Formula; System; Functional; Remark; NQCC C_Q for ¹⁷O [MHz]
amorphous InGaZnO4 (cooled at 270 K/ps); "O atom (bonded to 3 In and 1 Ga; 2.86 Å from the defect) at an O vacancy (charge 0; the missing O was bonded to 1 In and 2 Zn; nearest metals Zn at 1.4 Å, In at 1.7 Å, Zn at 1.8 Å, In at 3.2 Å and Zn at 3.5 Å)"; LAK on r2SCAN geometries; "such values missed their lab check; a learned potential made the glass; the structure isn't a minimum in HSE06"; -1.21